First-principles data

transition-state theory with Eckart tunneling on PBE0-D3(BJ)//ωB97X-D3(BJ) predicts that the abstraction SiCl(CH3)3(g) + Br(g) → SiCl(CH2)(CH3)2(g) + HBr(g) (remark: a lower saddle may exist) has a base-10 logarithm of the limiting high-pressure rate constant k_∞ in cm³ molecule⁻¹ s⁻¹ at 100 °C of -17.2, a base-10 logarithm of the limiting high-pressure rate constant k_∞ in cm³ molecule⁻¹ s⁻¹ at 200 °C of -15.9, a base-10 logarithm of the limiting high-pressure rate constant k_∞ in cm³ molecule⁻¹ s⁻¹ at 300 °C of -15.1 and a base-10 logarithm of the limiting high-pressure rate constant k_∞ in cm³ molecule⁻¹ s⁻¹ at 400 °C of -14.4.

transition-state theory with Eckart tunneling on r²SCAN-D4//ωB97X-D3(BJ) predicts that the protonolysis reaction Ta(CH3O)(CH3)2Cl2(g) + CH3OH(g) → Ta(CH3O)2(CH3)Cl2(g) + CH4(g) (remark: the same calculation in ωB97M-V missed its lab check on rates) has a base-10 logarithm of the limiting high-pressure rate constant k_∞ in cm³ molecule⁻¹ s⁻¹ at 100 °C of -16.5, a base-10 logarithm of the limiting high-pressure rate constant k_∞ in cm³ molecule⁻¹ s⁻¹ at 200 °C of -16.2, a base-10 logarithm of the limiting high-pressure rate constant k_∞ in cm³ molecule⁻¹ s⁻¹ at 300 °C of -16.0 and a base-10 logarithm of the limiting high-pressure rate constant k_∞ in cm³ molecule⁻¹ s⁻¹ at 400 °C of -15.9.

transition-state theory with Eckart tunneling on PW6B95-D3(BJ)//ωB97X-D3(BJ) gives the gas-phase ligand exchange SnH3Cl + AlH3 → SnH4 + AlH2Cl (remark: not checked against measurements; overstated, as the saddle lies below the reactants) a base-10 logarithm of the limiting high-pressure rate constant k_∞ in cm³ molecule⁻¹ s⁻¹ at 100 °C of -9.4, a base-10 logarithm of the limiting high-pressure rate constant k_∞ in cm³ molecule⁻¹ s⁻¹ at 200 °C of -9.3, a base-10 logarithm of the limiting high-pressure rate constant k_∞ in cm³ molecule⁻¹ s⁻¹ at 300 °C of -9.4 and a base-10 logarithm of the limiting high-pressure rate constant k_∞ in cm³ molecule⁻¹ s⁻¹ at 400 °C of -9.6.

transition-state theory with Eckart tunneling on ωB97M-V//ωB97X-D3(BJ) predicts that the protonolysis channel of the gas-phase InF3 + CH3C(O)OH reaction leading to In(CH3C(O)O)F2 + HF (remark: this method missed its lab check on rates; in ωB97M-V at 300 °C it's limited by collisions, so only an upper bound; overstated, as the saddle lies below the reactants) has a base-10 logarithm of the limiting high-pressure rate constant k_∞ in cm³ molecule⁻¹ s⁻¹ at 100 °C of -9.5, a base-10 logarithm of the limiting high-pressure rate constant k_∞ in cm³ molecule⁻¹ s⁻¹ at 200 °C of -9.4, a base-10 logarithm of the limiting high-pressure rate constant k_∞ in cm³ molecule⁻¹ s⁻¹ at 300 °C of -9.4 and a base-10 logarithm of the limiting high-pressure rate constant k_∞ in cm³ molecule⁻¹ s⁻¹ at 400 °C of -9.4.

transition-state theory with Eckart tunneling on PBE0-D3(BJ)//ωB97X-D3(BJ) predicts that the gas-phase abstraction WH2Cp2 + CF3 → WHCp2 + CHF3 (remark: not checked against measurements; overstated, as the saddle lies below the reactants; strong spin-orbit coupling is left out) has a base-10 logarithm of the limiting high-pressure rate constant k_∞ in cm³ molecule⁻¹ s⁻¹ at 100 °C of -12.7, a base-10 logarithm of the limiting high-pressure rate constant k_∞ in cm³ molecule⁻¹ s⁻¹ at 200 °C of -13.1, a base-10 logarithm of the limiting high-pressure rate constant k_∞ in cm³ molecule⁻¹ s⁻¹ at 300 °C of -13.3 and a base-10 logarithm of the limiting high-pressure rate constant k_∞ in cm³ molecule⁻¹ s⁻¹ at 400 °C of -13.5.

transition-state theory with Eckart tunneling on ωB97M-V//ωB97X-D3(BJ) predicts that the protonolysis reaction BBr2OH(g) + H2O(g) → BBr(OH)2(g) + HBr(g) (remark: this method missed its lab check on rates) has a base-10 logarithm of the limiting high-pressure rate constant k_∞ in cm³ molecule⁻¹ s⁻¹ at 100 °C of -17.9, a base-10 logarithm of the limiting high-pressure rate constant k_∞ in cm³ molecule⁻¹ s⁻¹ at 200 °C of -17.0, a base-10 logarithm of the limiting high-pressure rate constant k_∞ in cm³ molecule⁻¹ s⁻¹ at 300 °C of -16.4 and a base-10 logarithm of the limiting high-pressure rate constant k_∞ in cm³ molecule⁻¹ s⁻¹ at 400 °C of -15.9.

transition-state theory with Eckart tunneling on ωB97M-V//ωB97X-D3(BJ) predicts that the gas-phase reaction Mo((CH3)3CN)2(N(CH3)2)2 + SiH3OH → Mo((CH3)3CNH)((CH3)3CN)(N(CH3)2)2(OSiH3) (second reactant: a molecular model of a lone silanol, in its smallest model; surface modeled: silica) (remark: not checked against measurements) has a base-10 logarithm of the limiting high-pressure rate constant k_∞ in cm³ molecule⁻¹ s⁻¹ at 100 °C of -18.5, a base-10 logarithm of the limiting high-pressure rate constant k_∞ in cm³ molecule⁻¹ s⁻¹ at 200 °C of -18.0, a base-10 logarithm of the limiting high-pressure rate constant k_∞ in cm³ molecule⁻¹ s⁻¹ at 300 °C of -17.6 and a base-10 logarithm of the limiting high-pressure rate constant k_∞ in cm³ molecule⁻¹ s⁻¹ at 400 °C of -17.3.

transition-state theory with Eckart tunneling on ωB97M-V//ωB97X-D3(BJ) gives SiCl2(CH2CH3)2 + Zn(C2H5)2 → SiCl(CH2CH3)3 + Zn(C2H5)Cl (gas-phase ligand exchange) (remark: not checked against measurements) a base-10 logarithm of the limiting high-pressure rate constant k_∞ in cm³ molecule⁻¹ s⁻¹ at 100 °C of -32.2, a base-10 logarithm of the limiting high-pressure rate constant k_∞ in cm³ molecule⁻¹ s⁻¹ at 200 °C of -28.8, a base-10 logarithm of the limiting high-pressure rate constant k_∞ in cm³ molecule⁻¹ s⁻¹ at 300 °C of -26.6 and a base-10 logarithm of the limiting high-pressure rate constant k_∞ in cm³ molecule⁻¹ s⁻¹ at 400 °C of -25.0.

transition-state theory with Eckart tunneling on ωB97M-V//ωB97X-D3(BJ) predicts that the gas-phase abstraction Cu(hfac)(vtms) + OH → Cu(Si(CH2)(CH3)2(CHCH2))(hfac) + H2O (hfac: hexafluoroacetylacetonate, vtms: vinyltrimethylsilane, SiC5H12) (remark: not checked against measurements; overstated, as the saddle lies below the reactants) has a base-10 logarithm of the limiting high-pressure rate constant k_∞ in cm³ molecule⁻¹ s⁻¹ at 100 °C of -10.2, a base-10 logarithm of the limiting high-pressure rate constant k_∞ in cm³ molecule⁻¹ s⁻¹ at 200 °C of -10.9, a base-10 logarithm of the limiting high-pressure rate constant k_∞ in cm³ molecule⁻¹ s⁻¹ at 300 °C of -11.4 and a base-10 logarithm of the limiting high-pressure rate constant k_∞ in cm³ molecule⁻¹ s⁻¹ at 400 °C of -11.7.